DFT results

- an isolated pair of neutral O and Ga atoms, lowest electronic state found, spin-unrestricted: scalar-relativistic r2SCAN N↑ − N↓ at 1.5 Å separation 1
- an isolated pair of neutral Ag and Te atoms, lowest electronic state found, spin-unrestricted: scalar-relativistic r2SCAN N↑ − N↓ at 0.8 Å separation 1, N↑ − N↓ at 0.9 Å separation 1, N↑ − N↓ at 1 Å separation 1, N↑ − N↓ at 1.1 Å separation 1, N↑ − N↓ at 1.2 Å separation 1, N↑ − N↓ at 1.3 Å separation 1
- Xe–Xe pair (neutral atoms, isolated), lowest electronic state found, spin-unrestricted: scalar-relativistic r2SCAN N↑ − N↓ at 0.35 Å separation 2, N↑ − N↓ at 0.4 Å separation 2, N↑ − N↓ at 0.45 Å separation 2, N↑ − N↓ at 0.5 Å separation 2, N↑ − N↓ at 0.7 Å separation 0.00, N↑ − N↓ at 0.8 Å separation 6
- an isolated pair of neutral Ru and Ag atoms, lowest electronic state found, spin-unrestricted: scalar-relativistic MP2 (remark: less sure, as one determinant describes the pair poorly; unlike r2SCAN's) N↑ − N↓ at 0.5 Å separation 3
- isolated neutral Sb–Hg atom pair, lowest electronic state found, spin-unrestricted: scalar-relativistic LDA (remark: unlike r2SCAN's) N↑ − N↓ at 2.4 Å separation 1
- isolated neutral Be–Cs atom pair, lowest electronic state found, spin-unrestricted: scalar-relativistic r2SCAN N↑ − N↓ at 0.9 Å separation 3, N↑ − N↓ at 1 Å separation 3, N↑ − N↓ at 1.1 Å separation 3, N↑ − N↓ at 1.2 Å separation 3, N↑ − N↓ at 1.3 Å separation 3, N↑ − N↓ at 1.4 Å separation 3
- isolated neutral Ni–Ge atom pair, lowest electronic state found, spin-unrestricted: scalar-relativistic MP2 (remark: less sure, as one determinant describes the pair poorly; unlike r2SCAN's) N↑ − N↓ at 2 Å separation 2
- isolated neutral Sr–Hf atom pair, lowest electronic state found, spin-unrestricted: scalar-relativistic PBE0 (remark: unlike r2SCAN's) N↑ − N↓ at 1 Å separation 2